Calculated properties

According to MACE-MPA-0 (machine-learned potential), Hf4Zr2C3N3 [C2/m] has a ΔHf of -1.32 eV/atom.
At the r²SCAN+rVV10 level, InGaSe3 [R3m, #160] shows a ΔHf of -0.67 eV/atom.
At the r²SCAN level, HfGeZrTiO8 [Pm, #6] (remark: doubtful: it includes the strain energy of another functional's geometry) shows a ΔHf of -3.16 eV/atom.
At the PET-MAD-S 1.6+D3(BJ) (machine-learned potential) level, a 2D slab of ordered Hf0.75Zr0.25S0.25Se1.75 [Cm, #8] (layer count 1) shows a ΔHf of -1.51 eV/atom.